{"compound": "Zr2PtNi", "space_group": "P4/mmm", "method": "PET-OMat-S (machine-learned potential)", "compression modulus [GPa]": 145}
{"compound": "HfOs", "space_group": "Pm-3m", "method": "GGA-PBE", "compression modulus [GPa]": 228}
{"compound": "ZrMoSi", "space_group": "P-62m", "method": "MACE-MPA-0 (machine-learned potential)", "compression modulus [GPa]": 198}
{"compound": "VNbMo2O10", "space_group": "P4mm", "method": "CHGNet 0.3.0 (machine-learned potential)", "remark": "doubtful: it relaxed to a cell whose proportions differ from the given one's by over 8%", "compression modulus [GPa]": 59}
{"compound": "ZnSiSb2", "space_group": "R3m", "method": "PET-OMAD-S (machine-learned potential)", "compression modulus [GPa]": 52}
{"compound": "TiCoAl2", "space_group": "R3m", "method": "EAM (force field)", "remark": "doubtful: it relaxed to a cell whose proportions differ from the given one's by over 8%", "compression modulus [GPa]": 91}
{"compound": "Sr4Sb2O", "space_group": "I4/mmm", "system": "constrained to the Sr4As2O lattice", "method": "GGA-PBE", "compression modulus [GPa]": 63}
{"compound": "WSe3", "space_group": "Pm-3m", "method": "GGA-PBEsol", "compression modulus [GPa]": 83}
{"compound": "ZnSnN2", "space_group": "P-4m2", "method": "PBE+D3", "compression modulus [GPa]": 128}
{"compound": "CuGaW2O8", "space_group": "P2", "method": "PET-OMat-S+D3(BJ) (machine-learned potential)", "compression modulus [GPa]": 159}
{"compound": "cubic perovskite PbSnO3", "method": "GGA-PBEsol", "compression modulus [GPa]": 163}
{"compound": "L12 YAl3", "method": "r²SCAN", "compression modulus [GPa]": 81}
{"compound": "Nb2F", "space_group": "Fmmm", "method": "PET-MAD-S 1.6 (machine-learned potential)", "compression modulus [GPa]": 155}
{"compound": "cubic SrTiO3", "method": "GGA-PBEsol", "compression modulus [GPa]": 185, "experiment": "bulk modulus 178.7 GPa (perovskite, isothermal)"}
{"compound": "Zn2HfSnO6", "space_group": "R3", "method": "MACE-MPA-0 (machine-learned potential)", "compression modulus [GPa]": 131}
{"compound": "zincblende SnGe", "method": "GGA-PBE", "compression modulus [GPa]": 45}